Calculated properties

PBEsol predicts that ScPd5Ge2 (Immm, #71) (cell parameters taken from YPd5Ge2) has a mean NN distance of 2.485 Å and a mean Sc-site bond distance (CN = 20) of 3.387 Å.
r2SCAN gives indium antimonate (Cmmm, #65) (cell parameters taken from BiSbO4) a mean NN distance of 2.099 Å and a mean In-site bond distance (CN = 6) of 2.271 Å.
r2SCAN+D3(BJ) gives Hf2Sn3Te10 (P-3m1, #164) (+2% biaxial strain in (0001), no Poisson relaxation) a mean NN distance of 2.940 Å, a shortest Sn–neighbor distance in the first coordination shell of 2.955 Å and a longest Sn–neighbour distance in the first coordination sphere of 2.960 Å.
r2SCAN gives ordered YTa0.5Nb0.5Sn (P-4m2, #115) (shear strain of +3% between the [110] and [001] directions) a mean NN distance of 2.965 Å, a shortest Ta–neighbor distance in the first coordination shell of 2.922 Å and a longest Ta–neighbour distance in the first coordination sphere of 3.000 Å.
PBEsol gives Fe2Co2Cu5Au3 (Cm) (on the lattice of Fe2Co2Ni5Au3) a mean NN distance of 2.470 Å and a mean Cu-site bond distance (CN = 12) of 2.590 Å.
PBEsol gives Al4MnCu (P4/mmm) (on the lattice of Ti4MnCu) a mean NN distance of 2.564 Å and a mean first-shell distance at the Al site of 2.834 Å.
rev-vdW-DF2 gives SrMnCl4 (P2/m, #10) (120° spin spiral) a mean NN distance of 2.611 Å.
HSE06 gives ordered PbSe0.5S0.5 (P4/mmm, #123) (shear strain of +1.5% between the [001] and [110] directions) a mean NN distance of 3.036 Å, a shortest Pb–neighbor distance in the first coordination shell of 3.036 Å and a longest Pb–neighbour distance in the first coordination sphere of 3.038 Å.